DFT results

Formula & System & Functional & Remark & Activation barrier from the adsorbed reactant [eV] \\
\hline
reaction Si$_2$H$_6$* → SiH$_3$SiH$_2$* + H* on Si-terminated NiSi$_2$(111) precovered with 5.2 CH$_2$CHCH$_2$ per nm² & 1.15 nm² surface supercell & RPBE//rev-vdW-DF2 & the surface itself rearranges; the layer rearranges into a lower form than its reference; the layer has a lower arrangement that the search missed; counts from the reactant's rearranged layer; the search may have missed a lower arrangement of the layer; the reactant is unbound in this method, so this means little & 2.01 \\